Calculated properties

* Ga4P2AsSb (space group No. 25): DFT (PBEsol) volume 23 Å³ per atom
* CdPb2SnTe4 (space group No. 10): DFT (PBEsol) volume 31 Å³ per atom
* CdHgSTe (space group R3m), -3.6% biaxial strain in the (10-10) plane: rev-vdW-DF2 volume 30 Å³ per atom
* Mg2Cd3SeS4 (space group No. 8): r2SCAN meta-GGA volume 25 Å³ per atom
* IrCuAl2 (space group Fm-3m): SCAN volume 13 Å³ per atom
* SnSi3 (space group No. 44), +1.6% uniaxial deformation along [001]: mBEEF volume 23 Å³ per atom
* RbCoSe2 (space group No. 119): DFT (PBEsol) volume 24 Å³ per atom
* In4NP2As (space group No. 160), under an applied pressure of 4 GPa: r2SCAN meta-GGA volume 23 Å³ per atom
* Zn2Hg2SeTe3 (space group No. 156): DFT (PBEsol) volume 30 Å³ per atom
* NiAu3 (space group No. 123), (001) plane strained biaxially by -3%: r2SCAN+rVV10 volume 15 Å³ per atom
* NaNS3 (space group No. 167): DFT (PBEsol) volume 18 Å³ per atom
* Ga3AlN4 (space group No. 160), -1.6% uniaxial deformation along [11-20]: PET-OMat-S (machine-learned potential) volume 11 Å³ per atom